{"formula": "Σ67 (972)[-111] symmetric tilt grain boundary in bcc W", "xc": "DFT-r2SCAN", "remark": "this method missed its lab check", "grain boundary energy (γ_gb) [J/m^2]": 2.621, "interfacial excess volume per unit area [Å]": 0.30}
{"formula": "(202̄3)/(202̄3) symmetric tilt interface with common [12̄10] axis between two grains of hcp Ti", "xc": "RPBE", "remark": "the same calculation in r2SCAN missed its lab check", "GBE (grain boundary energy) [J/m^2]": 0.626}
{"formula": "asymmetric 48.9° grain boundary (1 -4 0)/(-10 -2 7) (Σ51) in L12 Al3Lu", "xc": "DFT-r2SCAN", "remark": "not checked against measurements", "grain boundary energy (γ_gb) [J/m^2]": 1.04}
{"formula": "the Σ13 (111) twist grain boundary in fcc Cu", "xc": "DFT-r2SCAN", "remark": "this method missed its lab check", "grain boundary energy (γ_gb) [J/m^2]": 0.412, "interfacial excess volume per unit area [Å]": 0.12}
{"formula": "the Σ49 (9-14)[11-2] symmetric tilt grain boundary in bcc Nb", "xc": "RPBE", "remark": "the same calculation in r2SCAN missed its lab check; a lower structure may exist; may depend on the cell's size", "GBE (grain boundary energy) [J/m^2]": 1.280}
{"formula": "bcc-Mo ATGB Σ3 (772̄)/(1 1 10) (tilt axis [11̄0])", "xc": "DFT-r2SCAN", "remark": "this method missed its lab check", "grain boundary energy (γ_gb) [J/m^2]": 1.558, "interfacial excess volume per unit area [Å]": 0.18}
{"formula": "the Σ11 (113)[1-10] symmetric tilt grain boundary in CsCl-type NiAl", "xc": "DFT-r2SCAN", "remark": "not checked against measurements", "grain boundary energy (γ_gb) [J/m^2]": 1.142, "interfacial excess volume per unit area [Å]": 0.30}
{"formula": "(213) twin boundary in θ-CuAl2", "xc": "DFT-r2SCAN", "remark": "not checked against measurements; may include another fault beside the boundary", "grain boundary energy (γ_gb) [J/m^2]": 0.355, "interfacial excess volume per unit area [Å]": 0.09}
{"formula": "the (30-32) twin boundary in WC-type MoP", "xc": "DFT-r2SCAN", "remark": "not checked against measurements", "GBE (grain boundary energy) [J/m^2]": 1.660, "grain boundary excess volume per unit area [Å]": 0.50}
{"formula": "Σ7 (41-50)[0001] symmetric tilt grain boundary in hcp Hf", "xc": "DFT-r2SCAN", "remark": "this method missed its lab check; a lower structure may exist; may depend on the cell's size; the boundary is a wide layer", "GBE (grain boundary energy) [J/m^2]": 0.770, "grain boundary excess volume per unit area [Å]": 0.14}
{"formula": "asymmetric (1 2̄ 11)/(6 1 1̄1) GB with 78° misorientation in Os₂Al₃-type Ru₂Al₃", "xc": "RPBE", "remark": "not checked against measurements", "grain boundary energy (γ_gb) [J/m^2]": 1.35}
{"formula": "the Σ7 (321)[-111] symmetric tilt grain boundary in fcc Ag", "xc": "RPBE", "remark": "the same calculation in r2SCAN missed its lab check", "GBE (grain boundary energy) [J/m^2]": 0.422}